| formula | system | method | remark | result |
|---|---|---|---|---|
| gaseous VO(OH)3 | name: trihydroxooxovanadium | r²SCAN-D4//ωB97X-D3(BJ) | not checked against measurements | vertical ionization energy 10.96 eV; first adiabatic ionization energy 10.91 eV; vertical first electron affinity 0.11 eV; adiabatic EA 1.08 eV; vertical detachment energy of the anion 2.05 eV |
| near-interface Si dangling bond with three N back-bonds at Si₃N₄ on both polar faces of Al₀.₂₅Ga₀.₇₅N | 5.1 Å into the amorphous Si3N4 from interface 2, the N face, (000-1), of Al0.25Ga0.75N against Si3N4, total charge +1, reaction: Si-H + H on an anion → bare Si + H2 | HSE06 + transition-state theory with a kT/h prefactor | one path at one site in one model; the H2 is bound to the site; not checked against measurements | base-10 logarithm of the reverse rate constant (s⁻¹) including zero-point energy at 125 °C 5.3; base-10 logarithm of the reverse rate constant (s⁻¹) including zero-point energy at 400 °C 8.7 |
| hydroxylated m-HfO₂(1̄11) surface (coverages in nm⁻²: terminal OH 2.3, bridging OH 2.3, H₂O 2.3) | band of the O-H stretch of OH bonded to Hf (3 modes per cell), 1.3 nm² cell | rev-vdW-DF2 | not checked against measurements | surface-normal component of the infrared intensity per cell 18 km/mol |
| bare (0001) face of cobalt | reaction Zr(NMe2)4 → C8H23N4Zr* + H* (by C-H scission; Zr(NMe2)4 = tetrakis(dimethylamido)zirconium), 0.84 nm² cell | rev-vdW-DF2//r²SCAN+rVV10 | r2SCAN+rVV10 missed its lab check on barriers; crowded by its periodic images | transition-state energy relative to the adsorbed state 0.68 eV; ΔETS (vs. separated reactants) -1.68 eV |
| F/α-cristobalite SiO₂(101) at a coverage of 4.9 nm⁻² | etch step (*O)3SiF + HF(g) + HF(g) → (*O)2SiF2 + *OH + HF(g) (HF breaking the Si-O back bond, with a second HF as the proton's relay), 1.63 nm² cell | rev-vdW-DF2//r²SCAN+rVV10 | not checked against measurements | co-adsorption energy of the two reactant molecules (negative if bound) -0.61 eV; net energy change from isolated reactants to isolated products 0.19 eV; reaction energy E_rxn (separated reactants to separated products, best of the sites sampled) -0.30 eV; E(adsorbed products) − E(separated reactants) -0.12 eV |
| 3C polytype of SiC (F-43m) in which arsenic substitutes for 1.56% of the carbon atoms (7.6×10²⁰ dopants per cm³) | periodic array of neutral dopants, at the undoped r2SCAN lattice, no spin-orbit coupling | LAK on r²SCAN geometries | not checked against measurements | calculated band gap of the pristine host 2.134 eV |
| gas-phase dissociation TaMeCl2⁻ → TaMeCl⁻ + Cl | - | ωB97M-V//ωB97X-D3(BJ) | not checked against measurements; a ground state's spin is unsure | energy change on dissociation at 0 K 4.97 eV |
| aqueous conversion of [Cu(C3H10N2)(H2O)3]²⁺ (square pyramidal, doublet, ligand bound by 2 amine N) to [Cu(C3H10N2)(H2O)4]²⁺ (octahedral, doublet, ligand bound by 2 amine N) | balanced by liquid water; ligand, in any protonation state: 1,3-diaminopropane | ωB97M-V/SMD//B3LYP-D4 with no outer waters | not checked against measurements; a structure keeps a stray imaginary mode | standard Gibbs free energy change at 25 °C 0.1 kJ/mol |